Computed values

At the GFN1-xTB (tight binding) level, a neutral Se vacancy in TaNb4Se2S2 [C2/m] (27-atom cell) shows a DOS near EF (about ±0.4 eV) of 1.463 states/eV per atom. According to r²SCAN+D3(BJ), Al at the Pt position (AlPt) in PtTe [R-3m] (sublattice concentration 1/14) has a DOS near EF (about ±0.4 eV) of 0.459 states/eV per atom. At the HISS level, Pt at the Rh position (PtRh) (4-fold site) in YRh6Si4 [P-6m2] (sublattice concentration 1/18) shows a DOS near EF (about ±0.4 eV) of 0.242 states/eV per atom. At the HSE12 level, P at the S position (PS) (6-fold site) in Ca3Sc3ZnS8 [R-3m] (sublattice concentration 1/16) shows a DOS near EF (about ±0.4 eV) of 0.141 states/eV per atom. At the GGA-PBEsol level, Pd at the Ru position (PdRu) (site 3 of 3) in Ca2Ru3CoB4 [P-4m2] (sublattice concentration 1/12) shows a DOS near EF (about ±0.4 eV) of 0.444 states/eV per atom. According to r²SCAN, Mg10LaPd2 [Fmmm] has a DOS near EF (about ±0.4 eV) of 0.495 states/eV per atom. According to r²SCAN, W substituting for Ta in TaNbCo3Cu [Amm2] (1 in 6) has a DOS near EF (about ±0.4 eV) of 1.231 states/eV per atom. At the GGA-PBEsol level, Mo at the Al position (MoAl) (6-fold site) in delta-Al3Ni2 [P-3m1] (sublattice concentration 1/18) shows a DOS near EF (about ±0.4 eV) of 0.381 states/eV per atom. At the MS-PBEl level, a neutral Al vacancy defect (VAl) (next to 6 Al, 2 Rh and 4 W) in W2RhAl5 [P4/mmm] (32-atom simulation cell) shows a DOS near EF (about ±0.4 eV) of 0.621 states/eV per atom. At the r²SCAN level, S substituting for N in Y6In2NO [Fm-3m] (25% S) shows a DOS near EF (about ±0.4 eV) of 0.493 states/eV per atom. At the r²SCAN+rVV10 level, a sheet of W2SnTe3SSe2 (remark: doubtful) shows a DOS near EF (about ±0.4 eV) of 0.319 states/eV per atom. At the rev-vdW-DF2 level, VW2MoSi8 [P4/mmm] shows a DOS near EF (about ±0.4 eV) of 0.231 states/eV per atom. According to GGA-PBEsol, Sc at the In position (ScIn) in rock-salt indium(III) phosphide [Fm-3m] (sublattice concentration 1/16) has a DOS near EF (about ±0.4 eV) of 0.482 states/eV per atom. According to SG4, a neutral Pd antisite on the Sn site (PdSn) in Pd2AgSn [P4/mmm] (32-atom simulation cell) has a DOS near EF (about ±0.4 eV) of 0.389 states/eV per atom. At the GGA-PBEsol level, a neutral Ga vacancy defect (VGa) (site 3 of 3) in Y4Ga3Al [Pmm2] (32-atom simulation cell) shows a DOS near EF (about ±0.4 eV) of 0.920 states/eV per atom. At the SCAN+rVV10 level, Sn at the Ge position (SnGe) in Sc4Ge3 [I-43d] (16.7% Sn doping) shows a DOS near EF (about ±0.4 eV) of 0.479 states/eV per atom. According to GGA-PBEsol, a neutral Sc interstitial (Sc(i)) in Y5Sc3 [P4mm] (32-atom simulation cell) has a DOS near EF (about ±0.4 eV) of 1.568 states/eV per atom. At the GGA-PBEsol level, ZrPt4Hg2Au2 [Imm2] shows a DOS near EF (about ±0.4 eV) of 0.553 states/eV per atom. At the HSE06 level, a neutral Ca vacancy in Ca2Rh [I4/mcm] (24-atom cell) shows a DOS near EF (about ±0.4 eV) of 0.450 states/eV per atom. At the HSE06 level, a neutral Zr antisite on the Li site (ZrLi) (site 1 of 2) in Li2MnZrSe4 [P2/m] (32-atom simulation cell) (remark: not the ground state) shows a DOS near EF (about ±0.4 eV) of 0.122 states/eV per atom, a spin polarization ratio near the Fermi energy of -50.46 %, a total spin magnetic moment of the cell of 18.99 Bohr magnetons and a max. atomic spin moment ms of 4.577 Bohr magnetons. According to GGA-PBEsol, Lu2Cu2Co2As3P [C2] has a DOS near EF (about ±0.4 eV) of 0.421 states/eV per atom. At the GGA-PBEsol level, a neutral Sn antisite on the Bi site (SnBi) in Sr3PdSn3Bi2 [P31m] (27-atom simulation cell) shows a DOS near EF (about ±0.4 eV) of 0.465 states/eV per atom. At the BEEF-vdW level, a neutral Mn antisite on the Fe site (MnFe) in MnFeSi2 [P4/mmm] (32-atom simulation cell) shows a DOS near EF (about ±0.4 eV) of 0.674 states/eV per atom, a spin polarization ratio near the Fermi energy of -18.17 %, a total spin magnetic moment of the cell of 4.319 Bohr magnetons and a max. atomic spin moment ms of 1.414 Bohr magnetons. According to r²SCAN, a neutral Sc interstitial in Sc4InN3 [P63/mmc] (48-atom cell) has a DOS near EF (about ±0.4 eV) of 0.279 states/eV per atom.